Simulation summary

| formula | space group | theory | result |
|---|---|---|---|
| Sb5Ti11 | No. 97 | r2SCAN | ε″ (interband, 0.5 eV) 57; ε″ (interband, 0.75 eV) 44; ε″ (interband, 1 eV) 36; ε″ (interband, 1.25 eV) 30; ε″ (interband, 1.5 eV) 26; ε″ (interband, 2 eV) 18 |
| Ni3Pd5 | No. 123 | r2SCAN | ε″ (interband, 0.5 eV) 75; ε″ (interband, 0.75 eV) 41; ε″ (interband, 1 eV) 37; ε″ (interband, 1.25 eV) 30; ε″ (interband, 1.5 eV) 28; ε″ (interband, 2 eV) 17 |
| Ca2CuPd3 | No. 166 | r2SCAN | ε″ (interband, 0.5 eV) 37; ε″ (interband, 0.75 eV) 36; ε″ (interband, 1 eV) 32; ε″ (interband, 1.25 eV) 24; ε″ (interband, 1.5 eV) 23; ε″ (interband, 2 eV) 17 |
| In3Ir2YZr2 | No. 38 | r2SCAN | ε″ (interband, 0.5 eV) 68; ε″ (interband, 0.75 eV) 46; ε″ (interband, 1 eV) 37; ε″ (interband, 1.25 eV) 35; ε″ (interband, 1.5 eV) 31; ε″ (interband, 2 eV) 22 |
| Au7Rh | No. 225 | r2SCAN | ε″ (interband, 0.5 eV) 60; ε″ (interband, 0.75 eV) 55; ε″ (interband, 1 eV) 53; ε″ (interband, 1.25 eV) 52; ε″ (interband, 1.5 eV) 38; ε″ (interband, 2 eV) 14 |
| In2Sn2Sr3 | No. 71 | r2SCAN | ε″ (interband, 0.5 eV) 5.2; ε″ (interband, 0.75 eV) 6.4; ε″ (interband, 1 eV) 12; ε″ (interband, 1.25 eV) 12; ε″ (interband, 1.5 eV) 13; ε″ (interband, 2 eV) 15 |
| Ag2Ca5Zn | No. 140 | r2SCAN | ε″ (interband, 3 eV) 2.3; ε″ (interband, 5 eV) 3.4 |
| Y3V2N6 | I4/mmm | r2SCAN | ε″ (interband, 3 eV) 13; ε″ (interband, 5 eV) 6.0 |
| Mo2Se6Ta | No. 12 | r2SCAN+rVV10 | ε″ (interband, 0.5 eV) 23; ε″ (interband, 0.75 eV) 21; ε″ (interband, 1 eV) 13; ε″ (interband, 1.25 eV) 7.2; ε″ (interband, 1.5 eV) 7.0; ε″ (interband, 2 eV) 8.1 |
| Ba2Au2Zn3 | C2/m | r2SCAN | ε″ (interband, 0.5 eV) 53; ε″ (interband, 0.75 eV) 45; ε″ (interband, 1 eV) 37; ε″ (interband, 1.25 eV) 28; ε″ (interband, 1.5 eV) 25; ε″ (interband, 2 eV) 16 |
| NbTe4Zr4 | No. 87 | r2SCAN | ε″ (interband, 3 eV) 9.1; ε″ (interband, 5 eV) 8.6 |
| AsCuSe3Tl | No. 11 | r2SCAN+rVV10 | ε″ (interband, 0.5 eV) 26; ε″ (interband, 0.75 eV) 18; ε″ (interband, 1 eV) 12; ε″ (interband, 1.25 eV) 5.4; ε″ (interband, 1.5 eV) 3.5; ε″ (interband, 2 eV) 12 |
| CuPd2Pt7Sb2 | No. 65 | r2SCAN | ε″ (interband, 0.5 eV) 102; ε″ (interband, 0.75 eV) 95; ε″ (interband, 1 eV) 62; ε″ (interband, 1.25 eV) 45; ε″ (interband, 1.5 eV) 36; ε″ (interband, 2 eV) 27 |
| LaZn2Sb2 | P-3m1 | r2SCAN+rVV10 | ε″ (interband, 0.5 eV) 19; ε″ (interband, 0.75 eV) 24; ε″ (interband, 1 eV) 9.5; ε″ (interband, 1.25 eV) 11; ε″ (interband, 1.5 eV) 11; ε″ (interband, 2 eV) 15 |
| HfMo4 | No. 12 | r2SCAN | ε″ (interband, 0.5 eV) 101; ε″ (interband, 0.75 eV) 58; ε″ (interband, 1 eV) 47; ε″ (interband, 1.25 eV) 44; ε″ (interband, 1.5 eV) 34; ε″ (interband, 2 eV) 28 |
| Sn2ZnZr6 | No. 189 | r2SCAN | ε″ (interband, 3 eV) 15; ε″ (interband, 5 eV) 7.5 |
| CaIn6Pd4 | No. 187 | r2SCAN | ε″ (interband, 3 eV) 8.0; ε″ (interband, 5 eV) 5.0 |
| ordered LaAg2In0.5Ga1.5 | No. 115 | r2SCAN | ε″ (interband, 0.5 eV) 66; ε″ (interband, 0.75 eV) 39; ε″ (interband, 1 eV) 24; ε″ (interband, 1.25 eV) 24; ε″ (interband, 1.5 eV) 18; ε″ (interband, 2 eV) 13 |
| HfRh6Y5 | No. 71 | r2SCAN | ε″ (interband, 3 eV) 8.6; ε″ (interband, 5 eV) 9.0 |
| AgCTi2 | No. 194 | r2SCAN | ε″ (interband, 3 eV) 9.4; ε″ (interband, 5 eV) 9.8 |
| PaRuZn2 | No. 11 | r2SCAN | ε″ (interband, 0.5 eV) 28; ε″ (interband, 0.75 eV) 26; ε″ (interband, 1 eV) 35; ε″ (interband, 1.25 eV) 30; ε″ (interband, 1.5 eV) 31; ε″ (interband, 2 eV) 27 |
| NiSrZn | No. 12 | r2SCAN | ε″ (interband, 0.5 eV) 43; ε″ (interband, 0.75 eV) 35; ε″ (interband, 1 eV) 28; ε″ (interband, 1.25 eV) 23; ε″ (interband, 1.5 eV) 19; ε″ (interband, 2 eV) 15 |
| IrGe2 | I4/mcm | r2SCAN | ε″ (interband, 3 eV) 13; ε″ (interband, 5 eV) 17 |
| Ir7Nd2 | No. 166 | r2SCAN | ε″ (interband, 3 eV) 17; ε″ (interband, 5 eV) 8.4 |